Calculated properties

Formula; Case; Method; Remark; Isotropic ¹⁷O hyperfine coupling a [MHz]; Axial ¹⁷O hyperfine coupling b (A∥ = a + 2b) [MHz]; Quadrupole coupling eQVzz/h of ¹⁷O [MHz]; Field-gradient asymmetry η; Net spin on the atom (in its Voronoi cell) [electrons]; Net p spin on the atom (in its PAW sphere) [electrons]
ferroelectric orthorhombic HfO2; lanthanum–tantalum complex (La_Hf–Ta_Hf), charge -1, spin 1/2, about C1 symmetry, nucleus: O with 1 Ta at 2.13 Å and 3 Hf at 2.14 to 2.23 Å, 2.13 Å from the atom with the most spin; HSE06 hybrid DFT; the electron may be partly the host's own; -1.20; -3.81; -1.41; 0.57; 0.035; 0.009